Compound; Symmetry; Case; Theory; Remark; E_form (EF at midgap) [eV]
orthorhombic ordered Sc0.5Al0.5N; Pmc2_1; antisite aluminum on the nitrogen sublattice, Wyck. 2a, frac. coords. 0 0.18 0.56, most defect-favoring growth limit; r2SCAN with HSE06 band edges; further charges may be stable; 3.01
trigonal Sr3P6O6N8; P-3; silicon incorporated on the nitrogen sublattice, Wyckoff position 6g (0.03, 0.33, 0.39), in equilibrium with the host's decomposition products; r2SCAN with HSE06 band edges; -; 6.59
ZnSnF6; R-3; Al on Zn's site, in the growth that favours it most; r2SCAN with HSE06 band edges; further charges may be stable; -1.11
monoclinic SrB2S4; P2_1/c; antisite boron on the sulfur sublattice, Wyckoff 4e, fractional coordinates (0.47, 0.2, 0.06), defect formation energy minimized over allowed chemical potentials; r2SCAN with HSE06 band edges; further charges may be stable; 3.22